crystal; symmetry; functional; remark; result; experiment
tetragonal Sn (100) on top of tetragonal Sr4As2O (001), coincidence cell 2; -; r2SCAN+rVV10; -; "shortest distance across 2.76 Å; interface dipole 1.58 eV"; -
film of tetragonal AgInSe2 (110) on tetragonal GeO2 (100); -; r2SCAN+rVV10 with HSE06 band edges; -; "valence offset (film less substrate) 2.90 eV; conduction offset (film less substrate) 0.0328 eV"; -
Ba3ZnNb2O9; P-3m1; r²SCAN; -; volume 13.8 Å³/atom; -
I-43m Ca4Al6O13(100) on I-42d CuAlTe2(001); -; r2SCAN+rVV10; -; "work of separation 0.735 J/m²; shortest distance across 1.72 Å; interface dipole 0.387 eV"; -
hexagonal Nd (0001) on top of monoclinic ZrO2 (110); -; r2SCAN+rVV10; -; "shortest distance across 2.40 Å; interface dipole 1.03 eV"; -
film of Ta3W on a-ZrO2; -; r²SCAN; "a learned potential made the glass; this method failed a lab check: effective work function on HfO₂"; effective work function 3.91 eV; -
tetragonal LaOF (101) on top of cubic BeS (111)B, coincidence cell 2; -; r2SCAN+rVV10; -; "work of separation 1.14 J/m²; shortest distance across 1.49 Å; interface dipole -1.80 eV"; -
hexagonal Ti2AlC (0001) on top of cubic AlAs (110), coincidence cell 3; -; r2SCAN+rVV10; -; "shortest distance across 2.53 Å; interface dipole 0.415 eV"; -
Pm-3n V3Sn(100) on P21 HfZrO4(001) [ferroelectric hafnia (100)]; -; r2SCAN+rVV10; -; "shortest distance across 1.92 Å; interface dipole -0.713 eV"; -
Pd (111) on NaF (001); -; r2SCAN+rVV10; -; spacing 2.72 Å; -
RuAl(110) on CaO(001) (rock salt structure); -; r2SCAN+rVV10; -; spacing 2.45 Å; -
cubic InP (110) on top of half-Heusler LiAlGe (110); -; r2SCAN+rVV10; -; "work of separation 1.86 J/m²; shortest distance across 2.42 Å; interface dipole 0.473 eV"; -
film of hexagonal WSe2 (0001) on hexagonal CdSe (0001)A; -; r2SCAN+rVV10 with HSE06 band edges; -; "valence offset (film less substrate) 0.353 eV; conduction offset (film less substrate) 0.311 eV"; -
R-3m RbNdO2(10-14) on Fd-3m Ge(111); -; r2SCAN+rVV10 with HSE06 band edges; 4f levels left out; "valence offset (film less substrate) -2.58 eV; conduction offset (film less substrate) 1.54 eV"; -
tetragonal TaO2 (100) on top of orthorhombic Cu2SnTe3 (121), coincidence cell 3; -; r2SCAN+rVV10; -; "work of separation 0.922 J/m²; shortest distance across 2.27 Å; contact potential -0.202 eV"; -
Yb contact on Si (100); -; r2SCAN with HSE06 band edges; -; "electron barrier 0.0839 eV; hole barrier 1.04 eV"; Yb on Si: Schottky barrier for holes = 0.77 eV (p-type Si, not corrected for image force, I-V)
monolayer HfSe2 in contact with W (110); -; r2SCAN+rVV10; -; "unrelaxed work of separation 1.34 J/m²; spacing 2.43 Å; work function of the contact 4.98 eV; change of vacuum level on adding the sheet -0.184 eV"; -
delafossite PtCoO2 (0001) deposited on rhombohedral MgTiO3 (0001); -; r2SCAN+rVV10 with HSE06 band edges; this method failed a lab check: a barrier's change between two metals on one substrate; "electron barrier 0.583 eV; hole barrier 4.68 eV"; -
Y3InO6; Ia-3; G₀W₀@r2SCAN; -; theoretical excess of the least direct gap over the band gap by G0W0, before the exciton 0.08 eV; -
Pr3NiTe; P21/m; r²SCAN; -; volume 29.5 Å³/atom; -
film of tetragonal InGaP2 (100) [zincblende (110)] on cubic SiGe (110); -; r2SCAN+rVV10 with HSE06 band edges; -; "valence offset (film less substrate) -0.645 eV; conduction offset (film less substrate) 0.127 eV"; -
Fm-3m Ni(100) on Pnma Ba3GeO(010); -; r2SCAN+rVV10; -; "shortest distance across 1.96 Å; interface dipole 2.60 eV"; -
Ti2NbAl5; I4/mmm; r²SCAN; -; "shear modulus 83 GPa; Young's modulus 204 GPa"; -
orthorhombic GeSe (100) on top of hexagonal Ba4Ta2O9 (0001); -; r2SCAN+rVV10; -; "work of separation 0.229 J/m²; shortest distance across 3.31 Å; interface dipole 0.553 eV"; -
P6/mmm ScB2(0001) on Fm-3m Al(111); -; r2SCAN+rVV10; -; "work of separation 3.60 J/m²; shortest distance across 2.12 Å; contact potential 1.52 eV"; -
Pm-3m KZnF3(100) on Pnma LaAsTe(001); -; r2SCAN+rVV10 with HSE06 band edges; -; "valence offset (film less substrate) -5.27 eV; conduction offset (film less substrate) 0.657 eV"; -
Fm-3m SrS(100) on P4/nmm LaCuOS(001); -; r2SCAN+rVV10 with HSE06 band edges; -; "valence offset (film less substrate) -1.42 eV; conduction offset (film less substrate) -0.862 eV"; -
P-6m2 TaN(10-10) on Pnma YAlO3(100); -; r2SCAN+rVV10; -; "shortest distance across 2.09 Å; interface dipole 0.800 eV"; -
Mg4TiN4; Cmcm; r²SCAN; -; volume 12.2 Å³/atom; -
hexagonal C (0001) deposited on zircon-type YVO4 (100); -; r2SCAN+rVV10 with HSE06 band edges; this method failed a lab check: a barrier's change between two metals on one substrate; "electron barrier 0.457 eV; hole barrier 4.00 eV"; -
film of tetragonal ZnSnAs2 (101) on hexagonal MoSe2 (0001); -; r2SCAN+rVV10 with HSE06 band edges; -; "valence offset (film less substrate) 0.343 eV; conduction offset (film less substrate) -0.415 eV"; -
orthorhombic ScSi (111) on top of hexagonal Mg (10-10), coincidence cell 3; -; r2SCAN+rVV10; -; "work of separation 1.53 J/m²; shortest distance across 2.65 Å; contact potential 0.471 eV"; -